Computed values

1. LaPtGe2 (space group P21/m): DFT-r2SCAN DOS near EF (about ±0.4 eV) 0.364 states/eV per atom
2. tetragonal SnGe9 (space group I-4m2), neutral Ge vacancy (site 5 of 5), supercell size: 30 atoms: MS2 DOS near EF (about ±0.4 eV) 0.193 states/eV per atom
3. Ga3Al19In2Sb24 (space group P3), far pair: MS-B86bl (remark: doubtful: it includes the strain energy of another functional's geometry) pair interaction energy (negative = attractive) 0.008 eV
4. cubic ScTaAl4 (space group F-43m), La substitutional on Sc, 1 in every 4 substituted: DFT-PBEsol substitutional energy 1.20 eV